Calculated properties

clean strained Si(001)-(2×1), ε∥ = −1.5%, reaction GeH4(g) → GeH3* + H* (dissociative adsorption) at the two atoms of one dimer (bare Si and bare Si), 2.29 nm² supercell; r2SCAN+rVV10 (remark: this method missed its lab check on barriers); activation barrier (from the adsorbed state): 0.36 eV; transition-state energy (relative to the separated reactants): -0.10 eV; reverse barrier: 2.27 eV
α-quartz SiO2(0001) with 9.7 OH per nm², all in geminal Si(OH)2 pairs, etch step (*O)SiF3 + CF2(g) → SiF3-CF2-*O (CF2 inserting into the Si-O back bond; once the site has reacted with 1 HF), 1.44 nm² supercell; RPBE//r2SCAN+rVV10 (remark: r2SCAN+rVV10 missed its lab check on barriers; a higher saddle may lie on the way); activation barrier (from the adsorbed state): 2.07 eV; transition-state energy (relative to the separated reactants): 2.04 eV; reverse barrier: 1.88 eV
(001)-(2×1) surface of Si with a Ge surface layer one atom thick, clean away from the reaction site, reaction SiH2CH3* → SiH(CH3)* + H* (decomposition of an adsorbed fragment; the group's H moves to a surface Ge atom that is three or more bonds from its site, and its Si atom bonds to a surface Ge atom that is two bonds from its site) at the two atoms of one dimer (Ge-SiH2CH3 and Ge-H), 2.36 nm² supercell; RPBE//r2SCAN+rVV10 (remark: r2SCAN+rVV10 missed its lab check on barriers; a state with two lone dangling bonds may have a lower, spin-polarized form; the saddle may be that of another motion); activation barrier: 1.54 eV; reverse barrier: 1.03 eV
β-Si3N4(0001) terminated with 6.0 NH2/nm² and 6.0 NH/nm², etch step (*N)2(*NH)Si(NH2) + HI(g) → (*N)2(*NH)SiI + NH3(g) (HI replacing NH2), 1.50 nm² supercell; ωB97M-V//r2SCAN+rVV10 with a CCSD(T) cluster correction (remark: r2SCAN+rVV10 missed its lab check on barriers; a higher saddle may lie on the way; the saddle covers only a later part of the step; the saddle may be that of another motion); activation barrier (from the start of the path): 2.02 eV; transition-state energy (relative to the separated reactants): 0.95 eV